Task: estimate the DFT-r2SCAN result for interstitial O at the asymmetric 52.2° grain boundary (3 -4 0)/(2 -11 10) (Σ75) in CsCl-type NiAl (site ranked 45 of 141 from the most stable by a learned potential, 0.81 solute atoms per nm²) (remark: not checked against measurements).
Answer: segregation energy from its most stable site in bulk NiAl (negative if bound) -1.04 eV